Calculated properties

AlY4SeS2 (P2/m)
functional: r2SCAN
L* value: 70
CIELAB a*: 3
b*: 4
C* value in CIELAB color space: 5

MgCu3 (P63/mmc)
functional: r2SCAN
L* value: 90
CIELAB a*: 2
b*: 9
C* value in CIELAB color space: 10

Ni2DyB2C (I4/mmm)
functional: r2SCAN
L* value: 76
CIELAB a*: 3
b*: -2
C* value in CIELAB color space: 4

SrRhCu2 (R3m)
functional: r2SCAN
L* value: 76
CIELAB a*: -2
b*: -1
C* value in CIELAB color space: 2

PdNi2Sb (Pmmn)
functional: r2SCAN
L* value: 76
CIELAB a*: 0.00
b*: 5
C* value in CIELAB color space: 5

TiPt2Zn2Ga (Pmc21)
functional: r2SCAN
L* value: 77
CIELAB a*: -1
b*: -2
C* value in CIELAB color space: 2

Ga3RhY2 (P63/mmc)
functional: r2SCAN
L* value: 76
CIELAB a*: 1
b*: 3
C* value in CIELAB color space: 4

Ga9ZnZr2 (P4/mmm)
functional: r2SCAN
L* value: 87
CIELAB a*: 1
b*: -1
C* value in CIELAB color space: 2